Simulation summary

At the DFT (PBE) level, Mg3ZnO4 (Pm-3m) (-0.8% (001) biaxial strain) shows a theoretical band-gap energy of 2.12 eV.